Within hybrid DFT (HSE06), a missing oxygen atom with 2 added hydrogen atoms near the interface of o-Hf0.5Zr0.5O2(100) on a-SiO2 (in the amorphous SiO2, 5.7 Å away from interface 1) (remark: one site in one model; includes a wider rearrangement of the stack; the passivant doesn't stay bonded at the defect; not checked against measurements) is found to have a binding energy (positive if bound) relative to 2 separate atoms of interstitial H 2.8 Å into the amorphous SiO2 (Fermi level at the VBM of orthorhombic Hf0.5Zr0.5O2) of -2.82 eV.